Simulation summary

We ran optB88-vdW//rev-vdW-DF2 on the CH<sub>2</sub>C(C)CH<sub>2</sub>* + O* → CH<sub>2</sub>C(C)CH* + OH* step on the (10-15) surface of Ru (remark: not checked against measurements) and found that its reaction energy (each species adsorbed separately) is 1.00 eV.